the gas-phase dissociative ionization e⁻ + HfI(NMe2)3 → HfI(NMe2)2 + NMe2⁺ (rearranged) + 2 e⁻ was studied in ωB97M-V//ωB97X-D3(BJ) (remark: not checked against measurements), where its reaction threshold energy from thermochemistry at 0 K equals 10.05 eV. the gas-phase ion-pair formation e⁻ + AlMe(NMe2)2 → Al(NMe2)2⁺ + CH3⁻ + e⁻ was studied in CCSD(T)//ωB97X-D3(BJ) (remark: not checked against measurements), where its reaction threshold energy from thermochemistry at 0 K equals 9.82 eV.